Compound, Space group, Method, Remark, Result
HfZrTiSeS5, "Cm, no. 8", rev-vdW-DF2, -, harmonic mean of the directional hole effective masses 0.287 m₀
BiSb3Te4Br4, "Cm, no. 8", rVV10, -, harmonic mean of the directional hole effective masses 0.870 m₀; G_Hill 8.97 GPa; polycrystalline Young's modulus (Hill) 23.62 GPa; highest Γ-point phonon frequency of the simulation cell 168.3 1/cm; excess enthalpy over a mechanical mixture of P21/m SbTeBr and P21/m BiTeBr -0.378 meV atom⁻¹; Poisson's ratio (Voigt–Reuss–Hill average) 0.317
SrAg6F8, "R-3, no. 148", DFT (LDA), -, harmonic mean of the directional hole effective masses 4.118 m₀
Y2SiMoO8, I-4, DFT-PBEsol, doubtful, harmonic mean of the directional hole effective masses 3.795 m₀